adsorbed MoCl<sub>5</sub> on the clean p(2×2)-reconstructed Si<sub>0.5</sub>Ge<sub>0.5</sub>(100) surface with buckled dimers (coverage 0.82 per nm², reacted: split into MoCl3 (on Ge and Si) and 2 × Cl (on Si), 2 Mo-Cl bonds opened) was studied in HSE06-D3//r²SCAN+rVV10 (remark: the same calculation in r2SCAN+rVV10 missed its lab check; one random arrangement of the alloy; other products may be lower), where its reactive adsorption energy from the gas (negative if exothermic) equals -4.87 eV.
Within RPBE-D3//r²SCAN+rVV10, SiH(NMe2)3 adsorbed on fluorinated rutile TiO2(110), with 5.2 terminal F and 5.2 bridging F per nm² (coverage 0.87 per nm², reacted: SiC6H19N3F (with F from the surface, unbound), 1 Si-H bond opened and 1 N-H bond formed) (remark: not checked against measurements; electrons probably enter the slab's conduction band, so it's sensitive to the cell and method; depends on the slab's thickness; the surface is metastable, as it has a lower form; other products may be lower) is found to have a reactive adsorption energy from the gas (negative if exothermic) of -3.28 eV.